{"compound": "BCl3 adsorbate on a clean bixbyite In2O3(111) slab", "system": "adsorbed without dissociation, 0.56/nm²", "method": "r²SCAN+rVV10", "remark": "at best metastable, as a reacted form is lower in r2SCAN+rVV10", "shortest bond from adsorbate Cl to surface In [Å]": 2.58, "shortest bond from adsorbate B to surface O [Å]": 1.41, "largest change in B-Cl bond length on adsorption [Å]": 0.268}
{"compound": "SiH2Cl2 adsorbed on bare InP(110)", "system": "coverage 0.68 per nm², intact", "method": "r²SCAN+rVV10", "remark": "at best metastable, as a reacted form is lower in r2SCAN+rVV10", "shortest bond from adsorbate Cl to surface In [Å]": 2.67, "shortest bond from adsorbate Si to surface P [Å]": 2.30, "largest change in Si-Cl bond length on adsorption [Å]": 0.311, "largest change in Si-H bond length on adsorption [Å]": -0.003}
{"compound": "adsorbed AlCl3 on bare amorphous InGaZnO4", "system": "adsorbed without dissociation, 0.86/nm²", "method": "r²SCAN+rVV10", "remark": "one small patch, and a learned potential made the glass", "shortest bond from adsorbate Cl to surface In [Å]": 2.59, "shortest bond from adsorbate Cl to surface Zn [Å]": 2.24, "shortest bond from adsorbate Al to surface O [Å]": 1.82, "largest change in Al-Cl bond length on adsorption [Å]": 0.366}